Computed values

At the HSEsol level, the (100) facet of indium aluminum antimonide In3Al2Sb5 [Imm2] (thickness t = 6.8 Å) shows an electron affinity χ of 4.50 eV.
At the DFT (r2SCAN) level, the (10-11) facet of ilmenite-type sodium manganese trichloride (thickness t = 5.4 Å) shows an electron affinity χ of 2.67 eV.
At the r2SCAN+D3(BJ)+SOC level, the (001) surface of CsAuSe2S [C2/c] (7.0 Å film) shows an electron affinity χ of 3.06 eV.
According to DFT (r2SCAN), a 2D slab of manganese tin sulfide MnSnS4 has an electron affinity χ of 6.08 eV.